[r²SCAN+rVV10] initially clean Al(111) after adsorption of 7.3 F atoms per nm², surface unit cell of 0.83 nm² (remark: a rebuilt layer, which a real surface needn't reach; from a provisional projection): mean ICOHP before the modification step for the back bonds to aluminum that remain intact, at a lifted surface aluminum atom bonded to 3 of the added fluorine atoms = -2.22 eV, bond-averaged ICOHP of the back bonds to Al left intact by the modification (modified surface, outwardly displaced surface Al bound to 3 added F) = -4.72 eV